First-principles data

| crystal | system | functional | remark | result |
|---|---|---|---|---|
| gaseous BCl(NMe2)2 | name: chlorobis(dimethylamino)borane | G0W0@ωB97X-D3(BJ)//ωB97X-D3(BJ) | not checked against measurements | binding energy of occupied level 16 (counted from the highest, with levels of like energy grouped) 20.7 eV; binding energy of occupied level 17 (counted from the highest, with levels of like energy grouped) 21.5 eV; binding energy of occupied level 18 (counted from the highest, with levels of like energy grouped) 23.1 eV; binding energy of occupied level 19 (counted from the highest, with levels of like energy grouped) 24.6 eV; binding energy of occupied level 20 (counted from the highest, with levels of like energy grouped) 27.9 eV; binding energy of occupied level 21 (counted from the highest, with levels of like energy grouped) 28.5 eV |
| gaseous (CH2SiCl2)2 | name: 1,1,3,3-tetrachloro-1,3-disilacyclobutane | G0W0@ωB97X-D3(BJ)//ωB97X-D3(BJ) | not checked against measurements | binding energy of occupied level 16 (counted from the highest, with levels of like energy grouped) 22.1 eV; binding energy of occupied level 17 (counted from the highest, with levels of like energy grouped) 23.5 eV; binding energy of occupied level 18 (counted from the highest, with levels of like energy grouped) 25.4 eV; binding energy of occupied level 19 (counted from the highest, with levels of like energy grouped) 26.1 eV |
| gaseous GeCl3(OAc) | name: (acetato)trichlorogermane | G0W0@ωB97X-D3(BJ)//ωB97X-D3(BJ) | not checked against measurements | binding energy of occupied level 16 (counted from the highest, with levels of like energy grouped) 20.4 eV; binding energy of occupied level 17 (counted from the highest, with levels of like energy grouped) 24.8 eV; binding energy of occupied level 18 (counted from the highest, with levels of like energy grouped) 25.5 eV; binding energy of occupied level 19 (counted from the highest, with levels of like energy grouped) 26.7 eV; binding energy of occupied level 20 (counted from the highest, with levels of like energy grouped) 31.4 eV; binding energy of occupied level 21 (counted from the highest, with levels of like energy grouped) 34.1 eV |
| gaseous SeMePh | name: methyl(phenyl)selenium | G0W0@ωB97X-D3(BJ)//ωB97X-D3(BJ) | not checked against measurements | binding energy of occupied level 16 (counted from the highest, with levels of like energy grouped) 20.8 eV; binding energy of occupied level 17 (counted from the highest, with levels of like energy grouped) 23.2 eV; binding energy of occupied level 18 (counted from the highest, with levels of like energy grouped) 23.6 eV; binding energy of occupied level 19 (counted from the highest, with levels of like energy grouped) 24.4 eV; binding energy of occupied level 20 (counted from the highest, with levels of like energy grouped) 26.5 eV |